First-principles data

formula	system	method	remark	shortest O_ads–Ti_surf bond distance [Å]	largest change in Hf-O bond length on adsorption [Å]	largest change in C-O bond length on adsorption [Å]	largest change in C-C bond length on adsorption [Å]
Hf(OtBu)4 adsorbed on TiN(111), with a full layer of O in the places of the next N	molecular adsorption, coverage 0.68 nm⁻²	r2SCAN+rVV10	an idealized termination; a bond of the surface opens	2.01	0.241	0.097	-0.012